Calculated properties

W on Si's site at the C core of the basal 90° Shockley partial in SiC [P63mc] (4H polytype, Burgers vector 1/3⟨1-100⟩, line along ⟨11-20⟩, glide plane (0001), core structure: glide set, with the double-period reconstruction, one defect per 12.3 Å of line) was studied in HSE06 on r2SCAN geometries (remark: not checked against measurements), where its lowest-formation-energy charge state in the dislocation core, E_F at midgap equals 0.00 e, its equilibrium charge state q in the bulk for E_F = E_VBM + E_g/2 equals 1 e, its ε(+2/0) − E_VBM,bulk at the core equals 0.71 eV, its ε(0/-1) − E_VBM,bulk at the core equals 2.18 eV, its bulk defect level (+2/+1) above E_v equals 1.03 eV and its bulk defect level (+1/0) above E_v equals 1.69 eV.